Formula & Space group & Case & Functional & Remark & Result \\
\hline
NiCu$_2$ & - & film with its surfaces parallel to the (010) planes, thickness ~7 Å, Au replacing the outermost Cu atoms & PBEsol+SOC & doubtful & N(E) within ~0.2 eV of E$_F$ 0.816 states/eV per atom \\
AlCu & P-6m2 & (11-20) surface, 8.4 Å film & DFT (PBE) & - & N(E) within ~0.2 eV of E$_F$ 0.386 states/eV per atom \\
PdPtTe$_2$ & R3m, #160 & - & PW91 & - & N(E) within ~0.2 eV of E$_F$ 0.495 states/eV per atom; Fermi-surface average of v$_F$ 7.475 10⁵ m/s \\
Ag$_2$CuSn & P2$_1$/m, #11 & - & DFT (PBE) & - & N(E) within ~0.2 eV of E$_F$ 0.245 states/eV per atom \\